C$_{4}$H$_{3}$BrN$_{2}$ in P2$_{1}$/c, under 4 GPa; rVV10; lowest zone-center optical phonon frequency (negative if imaginary) 33.11 cm^-1
Pt4NiCu5 in P4/mmm, +1% biaxial strain in the (001) plane; GGA-PBEsol; E(ε) − E(0) 0.908 meV per atom; mean biaxial stress (tension positive) 1.224 GPa
C$_{18}$H$_{16}$Cl$_{2}$N$_{4}$Pd in P$\bar{1}$, under 0.5 GPa; r2SCAN+D3(BJ) (remark: doubtful); directional harmonic mean hole mass ⟨1/m$_{h}$*⟩⁻¹ 6.217 m₀
Cu4ZnAl in P-1; PET-OMat-S (machine-learned potential); compression modulus 124 GPa